Simulation summary

## one Hf atom on suspended single-layer 1T-HfSe₂ with a closest-spaced pair of V_Se, one per face, activated state for permeation through the membrane
r2SCAN+rVV10 results
magnitude of z relative to the sheet midplane: 0.94 Å
Bader effective charge of Hf, positive for electron loss: 0.73 e
distance of closest approach between Hf and Se atoms: 2.77 Å
nearest-neighbour Hf-Hf distance: 2.81 Å
energy penalty for distorting the sheet: 1.09 eV